First-principles data

According to mBEEF, orthorhombic Hg3Pd6Mg3LaSr2 in F222 (remark: doubtful: it includes the strain energy of another functional's geometry) has an alloy formation enthalpy from the I-4m2 parent compounds SrMgPd2Hg and LaMgPd2Hg of 5.746 meV/atom.